DFT results

At the RPBE level, a B-on-Si substitution (B(Si)) in MoSi2 [I4/mmm, No. 139] (remark: not checked against measurements) shows a ΔE_f relative to the most stable B site (Si-rich limit set by E_f = 0 for a native defect) of 1.21 eV.